Task: estimate the PBE0-D3(BJ) result for the gas-phase reaction TiCl3(NH2) → TiCl2(NH2) + Cl.
Answer: bond-breaking enthalpy at 298 K 383.3 kJ/mol and reaction entropy at a temperature of 298 K and a pressure of 1 bar 127 J/(mol K)

Q: What does PBE0-D3(BJ) give for the gas-phase reaction Zr(OSiMe3)4 → Zr(OSiMe3)3 + OSiMe3 (remark: not checked against measurements)?
A: The bond-breaking enthalpy at 298 K is 551.3 kJ/mol and the reaction entropy at a temperature of 298 K and a pressure of 1 bar is 215 J/(mol K).

Q: What does ωB97M-V//PBE0-D3(BJ) give for the gas-phase reaction AuMe(py) → AuMe + pyridine (py: pyridine) (remark: this method missed its lab check)?
A: The bond-breaking enthalpy at 298 K is 131.2 kJ/mol, the reaction Gibbs energy, ΔrG, at T = 298 K and p = 1 bar is 88 kJ/mol, the reaction Gibbs energy, ΔrG, at T = 500 K and p = 1 bar is 57 kJ/mol and the reaction Gibbs energy, ΔrG, at T = 700 K and p = 1 bar is 26 kJ/mol.

Q: What does PBE0-D3(BJ) give for the gas-phase reaction SiF3I → SiF2I + F?
A: The bond-breaking enthalpy at 298 K is 626.1 kJ/mol and the reaction entropy at a temperature of 298 K and a pressure of 1 bar is 156 J/(mol K).

Task: estimate the CCSD(T)//PBE0-D3(BJ) result for the gas-phase reaction SiH2Cl2 → SiH2Cl + Cl.
Answer: bond-breaking enthalpy at 298 K 456.4 kJ/mol

Q: What does CCSD(T)//PBE0-D3(BJ) give for the gas-phase reaction ZnMe(OPh) → ZnMe + OPh (remark: not checked against measurements)?
A: The bond-breaking enthalpy at 298 K is 327.2 kJ/mol.

Task: estimate the ωB97M-V//PBE0-D3(BJ) result for the gas-phase reaction AlCl(NH2)2 → AlCl(NH2) + NH2 (remark: not checked against measurements).
Answer: bond-breaking enthalpy at 298 K 456.7 kJ/mol, reaction Gibbs energy, ΔrG, at T = 298 K and p = 1 bar 408 kJ/mol, reaction Gibbs energy, ΔrG, at T = 500 K and p = 1 bar 375 kJ/mol and reaction Gibbs energy, ΔrG, at T = 700 K and p = 1 bar 343 kJ/mol

Q: What does ωB97M-V//PBE0-D3(BJ) in PySCF give for the gas-phase reaction Co(CF3)(CO)4 → Co(CO)4 + CF3?
A: The bond-breaking enthalpy at 298 K is 207.3 kJ/mol.

Task: estimate the r2SCAN-D4//PBE0-D3(BJ) result for the gas-phase reaction SnMe3(NHiPr) → SnMe3 + NHiPr (remark: not checked against measurements).
Answer: bond-breaking enthalpy at 298 K 270.7 kJ/mol

Q: What does ωB97M-V//PBE0-D3(BJ) give for the gas-phase reaction WF3 → WF2 + F (remark: spin-orbit coupling is treated only roughly; a ground state's spin is unsure)?
A: The bond-breaking enthalpy at 298 K is 514.7 kJ/mol, the reaction Gibbs energy, ΔrG, at T = 298 K and p = 1 bar is 482 kJ/mol, the reaction Gibbs energy, ΔrG, at T = 500 K and p = 1 bar is 460 kJ/mol and the reaction Gibbs energy, ΔrG, at T = 700 K and p = 1 bar is 439 kJ/mol.

Task: estimate the PBE0-D3(BJ) result for the gas-phase reaction AlH3(NHMe2) → AlH3 + HNMe2 (remark: this method missed its lab check).
Answer: bond-breaking enthalpy at 298 K 136.6 kJ/mol and reaction entropy at a temperature of 298 K and a pressure of 1 bar 145 J/(mol K)

Q: What does ωB97M(2)//PBE0-D3(BJ) give for the gas-phase reaction Se(CF3)Cl → SeCl + CF3?
A: The bond-breaking enthalpy at 298 K is 250.7 kJ/mol.

Task: estimate the ωB97M-V//PBE0-D3(BJ) result for the gas-phase reaction Ti(MeCp)H3 → Ti(MeCp)H2 + H (remark: not checked against measurements).
Answer: bond-breaking enthalpy at 298 K 230.3 kJ/mol, reaction Gibbs energy, ΔrG, at T = 298 K and p = 1 bar 191 kJ/mol, reaction Gibbs energy, ΔrG, at T = 500 K and p = 1 bar 163 kJ/mol and reaction Gibbs energy, ΔrG, at T = 700 K and p = 1 bar 135 kJ/mol

Q: What does ωB97M-V//PBE0-D3(BJ) give for the gas-phase reaction HfCl3(OMe) → HfCl3 + OMe (remark: not checked against measurements)?
A: The bond-breaking enthalpy at 298 K is 506.0 kJ/mol, the reaction Gibbs energy, ΔrG, at T = 298 K and p = 1 bar is 457 kJ/mol, the reaction Gibbs energy, ΔrG, at T = 500 K and p = 1 bar is 422 kJ/mol and the reaction Gibbs energy, ΔrG, at T = 700 K and p = 1 bar is 388 kJ/mol.

Task: estimate the ωB97M-V//PBE0-D3(BJ) result for the gas-phase reaction SiMe3Et → SiMe3 + Et.
Answer: bond-breaking enthalpy at 298 K 376.0 kJ/mol, reaction Gibbs energy, ΔrG, at T = 298 K and p = 1 bar 320 kJ/mol, reaction Gibbs energy, ΔrG, at T = 500 K and p = 1 bar 282 kJ/mol and reaction Gibbs energy, ΔrG, at T = 700 K and p = 1 bar 244 kJ/mol

Task: estimate the ωB97M(2)//PBE0-D3(BJ) result for the gas-phase reaction Lu(OtBu)3 → Lu(OtBu)2 + OtBu (remark: not checked against measurements).
Answer: bond-breaking enthalpy at 298 K 443.7 kJ/mol